Task: estimate the DFT-PBEsol result for TiCo in Pm-3m.
Answer: orbital moment m_orb of the most strongly magnetic element 0.025 Bohr magnetons

Task: estimate the hybrid DFT (HSE06) result for Fe9Se10 in P-1.
Answer: magnetic moment 1.79 μ_B/atom

Task: estimate the DFT (r2SCAN) result for Cd2SbPO6 in Cmcm (in the unit cell of Mg2SbPO6).
Answer: average nearest-neighbor distance 1.780 Å and average Cd-site bond length (5 nearest neighbors) 2.127 Å

Q: What does rVV10 give for C10H4Cl2N4Se4 in P2_1/c (remark: without LO-TO splitting)?
A: The top zone-centre optical mode is 3099 cm⁻¹.

Q: What does r²SCAN+D3(BJ) give for ZrTiTe4 in P2/m (-2.4% biaxial strain parallel to (100)) (remark: doubtful: the average over energy may be far from the value at the Fermi level itself, and can even change the other way)?
A: The density of states within about 0.2 eV of the Fermi energy is 0.309 states/eV per atom.

Task: estimate the rSCAN result for TiSiC2 in R3m (R3m ordered phase, 38% dissimilar pairs) (remark: doubtful).
Answer: harmonic average of the effective mass of holes over crystal directions 0.763 m_e

Task: estimate the hybrid DFT (HSE06) result for Ag3NO3Se in R3c (+1.5% uniaxial strain along [1-100], other dimensions held).
Answer: computed band gap 1.83 eV

Q: What does BEEF-vdW give for Ta2N2SO in P-1 (remark: doubtful: it includes the strain energy of another functional's geometry)?
A: The enthalpy of formation is -1.29 eV per atom.

Q: What does DFT-PBEsol give for Sr8TiRuO12 in R-3?
A: The largest on-site spin moment is 1.363 Bohr magnetons.

Task: estimate the r²SCAN+rVV10 result for Ti2ZrSe5Te in P3m1 (+1.5% biaxial strain parallel to (0001)).
Answer: cell volume per atom 24.8 Å³ per atom

Q: What does DFT (r2SCAN) give for HgCd3S3Te in R3m?
A: The density ρ is 5.684 g/cm3, the average nearest-neighbor distance is 2.585 Å, the lattice parameter along the a axis is 4.280 Å, the c is 42.08 Å and the average Cd-site bond length (4 nearest neighbors) is 2.601 Å.

Q: What does PET-MAD-S 1.6 (machine-learned potential) give for TiWCSi in R3m (+2.4% biaxial strain in the (0001) plane, other dimensions held)?
A: The E_strained − E_unstrained is 19.17 meV/atom and the mean biaxial stress (tension positive) is 9.479 GPa.

Task: estimate the DD-r²SCANH result for TlAu2BiCl6 in R-3.
Answer: computed lowest direct band-gap energy E_dir 4.133 eV

Q: What does PET-OMAD-S (machine-learned potential) give for Zr5TaGe4 in P4/m (+2% biaxial strain parallel to (001))?
A: The cell volume per atom is 18.8 Å³ per atom.

Task: estimate the GW (G0W0 from PBE) result for CsAlAsH in P3m1 (+0.8% biaxial strain parallel to (0001)).
Answer: computed band gap 2.64 eV

Task: estimate the DFT-PBEsol result for W4VB6 in Cmmm (in the unit cell of Ta4VB6).
Answer: density of states within about 0.4 eV of the Fermi energy 0.439 states/eV per atom

Q: What does DFT (r2SCAN) give for GaAl6BN8 in P3m1?
A: The electron effective mass m* is 0.33 m_e.

Task: estimate the r²SCAN+rVV10 result for Nb3VTe8 in P-6m2.
Answer: computed band gap 0.00 eV

Task: estimate the hybrid DFT (HSE06) result for Cd5HgS3Te3 in Cm.
Answer: computed band gap 1.11 eV

Task: estimate the DFT-PBEsol result for BeCuGaS3 in Cc (remark: doubtful).
Answer: harmonic average of the effective mass of holes over crystal directions 0.645 m_e

Q: What does DFT-PBEsol give for Mg3YLu2Rh2Au in Amm2?
A: The enthalpy of formation is -0.62 eV per atom.

Q: What does hybrid DFT (HSE06) give for HfVSb in I4/mmm (-0.5% biaxial strain parallel to (110))?
A: The density of states within about 0.2 eV of the Fermi energy is 0.366 states/eV per atom, the E_strained − E_unstrained is 1.105 meV/atom and the mean biaxial stress (tension positive) is -1.879 GPa.

Q: What does SevenNet-0+D3(BJ) (machine-learned potential) give for Cd3Zn5S6Te2 in P3m1?
A: The elastic constant C44 is 9.73 GPa, the Poisson's ratio (Voigt–Reuss–Hill average) is 0.393, the speed of sound (longitudinal, polycrystalline) is 4.067 km s⁻¹, the polycrystalline transverse sound velocity is 1.711 km s⁻¹ and the Debye temperature from elastic constants is 200.7 K.

Task: estimate the r²SCAN+rVV10 result for Ge2STe in Amm2.
Answer: computed lowest direct band-gap energy E_dir 0.476 eV

Task: estimate the SCAN+rVV10 result for C10H6As4Te4 in Fmmm.
Answer: cell volume per atom 19.1 Å³ per atom

Task: estimate the WC result for Co3Pt2 in P-3m1 (-0.75% biaxial strain parallel to (0001)).
Answer: magnetic moment 1.08 μ_B/atom

Task: estimate the rev-vdW-DF2 result for Mg2Al2Se3Te2 in P-3m1.
Answer: electron effective mass m* 0.31 m_e

Q: What does hybrid DFT (HSE06) give for FePt3Mg2 in P4/mmm?
A: The cell volume per atom is 15.2 Å³ per atom.

Task: estimate the hybrid DFT (HSE06) result for NpS in Pm-3m.
Answer: magnetic moment 2.48 μ_B/atom

Task: estimate the DFT-PBEsol result for Cu2CdSiS2Se2 in C2.
Answer: enthalpy of formation -0.46 eV per atom

Task: estimate the r²SCAN50 result for germanium disulfide (GeS2) in P4_2/nmc (at 3 GPa).
Answer: computed lowest direct band-gap energy E_dir 5.245 eV

Task: estimate the SCAN0 result for In3GaN4 in R-3m (at 2.5 GPa).
Answer: computed lowest direct band-gap energy E_dir 2.565 eV